Simulation summary

TmHo<sub>2</sub>Cs<sub>3</sub>Se<sub>6</sub> (C2/m, no. 12) by HSE06 (remark: 4f levels left out) → calculated band-gap energy 2.57 eV
ordered Mg<sub>0.5</sub>Cd<sub>0.5</sub>S (Pmn2<sub>1</sub>) by r2SCAN + spin-orbit coupling → magnitude of the valence-band spin splitting 2 meV, spin splitting of the conduction band 0.00 meV
V<sub>9</sub>O<sub>22</sub> (P2<sub>1</sub>) by r2SCAN+U → electron mass parallel to the b-axis 10 m₀
IrPt<sub>3</sub>Ge<sub>4</sub> (Pm) by r2SCAN → calculated E<sub>g</sub> (with SOC) 0.00 eV
Fr<sub>3</sub>(B<sub>12</sub>H<sub>12</sub>)I (R-3m) by r2SCAN → m<sub>e</sub>* in the ab plane 0.38 m₀, electron mass parallel to the c-axis 0.45 m₀
Ag<sub>2</sub>Mg<sub>2</sub>AsO<sub>6</sub> (C2/m) by r2SCAN → B<sub>0</sub> 87 GPa
CaCu<sub>4</sub>P<sub>2</sub> (P4<sub>2</sub>/mnm) by r2SCAN → real part of the relative permittivity at 633 nm 8.5, imaginary dielectric function ε<sub>2</sub>(633 nm) 16
RbCuH<sub>2</sub> (Fddd) by r2SCAN → ΔE<sub>f</sub> -0.19 eV per atom
CaGd<sub>2</sub>S<sub>2</sub>F<sub>4</sub> (I4/mmm) by r2SCAN shifted to the HSE06 gap → calculated E<sub>onset</sub> − E<sub>g</sub> 0.55 eV, lowest photon energy with direct absorption coefficient α<sub>dir</sub> ≥ 10 μm⁻¹ 3.68 eV, α at 589 nm (direct transitions only) 0.00 per μm, ideal PCE at 0.5 μm absorber thickness (direct transitions only) 2.5 %
K<sub>2</sub>ReOCl<sub>5</sub> (Pnma) by r2SCAN+rVV10 → conduction-band effective mass 4.20 m₀
Mg<sub>8</sub>RuAg<sub>2</sub> (Immm) by r2SCAN → ε<sub>2</sub>^inter(3 eV) 10, ε<sub>2</sub>^inter(5 eV) 3.0
Sc<sub>4</sub>Pt<sub>3</sub>Au (R-3m) by r2SCAN → B<sub>0</sub> 141 GPa
La<sub>4</sub>Y<sub>15</sub>Sc (P4/mmm) by r2SCAN → 3d-projected electron count per Sc site in the occupied bands 1.7, normalized first moment of the occupied Sc 3d projected density of states about E<sub>F</sub> -0.71 eV
BaCu5AuP2 (P4/mmm) by r2SCAN → ε<sub>2</sub>^inter(0.5 eV) 9.9, ε<sub>2</sub>^inter(0.75 eV) 8.8, ε<sub>2</sub>^inter(1 eV) 17, ε<sub>2</sub>^inter(1.25 eV) 20, ε<sub>2</sub>^inter(1.5 eV) 16, ε<sub>2</sub>^inter(2 eV) 15
NaAc<sub>2</sub>PtO<sub>6</sub> (P2<sub>1</sub>/c) by r2SCAN → net magnetization 0.10 Bohr magnetons per atom
HfS<sub>2</sub> (P6<sub>3</sub>/mmc) by GW (G0W0@r2SCAN) → calculated E<sub>g</sub> (direct) 2.93 eV, renormalisation factor Z at the valence-band maximum 0.76, Z<sub>CBM</sub> 0.78, calculated E<sub>g</sub> (with SOC) 2.23 eV, calculated smallest same-k valence-to-conduction gap with SOC 2.94 eV; vs observed: HfS2 (P-3m1): band gap 1.96 eV
VSbF10 (P-1) by r2SCAN+rVV10 → mean Bader basin volume V<sub>Bader</sub> of V 6.0 Å³, mean Bader basin volume V<sub>Bader</sub> of Sb 8.3 Å³, mean Bader basin volume V<sub>Bader</sub> of F 14.7 Å³
C<sub>15</sub>H<sub>16</sub>O<sub>2</sub>S (P-1) by r2SCAN+rVV10 → elastic tensor component C<sub>44</sub> 7.3 GPa, elastic tensor component C<sub>55</sub> 1.5 GPa, elastic tensor component C<sub>66</sub> 3.1 GPa, elastic tensor component C<sub>14</sub> -1.2 GPa, elastic tensor component C<sub>15</sub> -1.1 GPa, elastic tensor component C<sub>16</sub> 1.0 GPa
Ba<sub>2</sub>Ge<sub>2</sub>Se<sub>5</sub> (Pnma) by HSE06 → calculated band-gap energy 2.01 eV
La<sub>2</sub>AuGaTe<sub>5</sub> (Cmc2<sub>1</sub>) by r2SCAN+rVV10 → elastic tensor component C<sub>11</sub> 100 GPa, elastic tensor component C<sub>12</sub> 38.7 GPa, elastic tensor component C<sub>13</sub> 33.9 GPa, elastic tensor component C<sub>22</sub> 56.9 GPa, elastic tensor component C<sub>23</sub> 21.6 GPa, elastic tensor component C<sub>33</sub> 70.5 GPa
Y<sub>3</sub>Mg<sub>3</sub>PtGa<sub>2</sub> (P-62m) by r2SCAN → real part of the relative permittivity at 633 nm -3.5, imaginary dielectric function ε<sub>2</sub>(633 nm) 24
FeAuAl2 (P4/mmm) by r2SCAN → bandwidth of hyperbolic dispersion 0.00 eV, average interband dielectric loss factor ε″ over the 800–2500 nm band 35
C<sub>6</sub>H<sub>8</sub>N<sub>4</sub> (Pna2<sub>1</sub>) by HSE06 → calculated band-gap energy 2.12 eV
CaPdCuGe<sub>2</sub> (I-4m2) by r2SCAN → ΔE<sub>f</sub> -0.56 eV per atom
Y2Ru3 (Cmce) by r2SCAN → average interband dielectric loss factor ε″ over the 800–2500 nm band 45
Y6Pd2Si (P-62m) by r2SCAN → net magnetization 0.00 Bohr magnetons per atom
Ca<sub>2</sub>AgSi<sub>3</sub> (Fmmm) by r2SCAN → R at λ = 450 nm 45 %, R at λ = 550 nm 41 %, R at λ = 633 nm 40 %, R at λ = 650 nm 40 %
Y<sub>2</sub>Cu<sub>3</sub>Au (Imm2) by r2SCAN → mean Bader basin volume V<sub>Bader</sub> of Y 16.0 Å³, mean Bader basin volume V<sub>Bader</sub> of Cu 19.2 Å³, mean Bader basin volume V<sub>Bader</sub> of Au 27.7 Å³
PdAu<sub>6</sub>In (P-6m2) by r2SCAN → partial DOS of Pd 4d states at E<sub>F</sub> per eV and Pd atom 0.37, partial DOS of Au 5d states at E<sub>F</sub> per eV and Au atom 0.092, partial DOS of In 5s states at E<sub>F</sub> per eV and In atom 0.15, partial DOS of In 5p states at E<sub>F</sub> per eV and In atom 0.40
SrHgCd (P-6m2) by r2SCAN → average interband dielectric loss factor ε″ over the 800–2500 nm band 28
N-wollastonite (YSiO<sub>2</sub>N) (C2/c) by r2SCAN → energy above the ground-state hull 0.0 meV per atom, cohesive energy 6.73 eV per atom, ρ<sub>calc</sub> 4.17 g/cm3
Cs6Fe2O5 (Cm) by HSE06 → max abs(m) in Fe atomic spheres 3.25 μ_B, max abs(m) in O atomic spheres 0.14 μ_B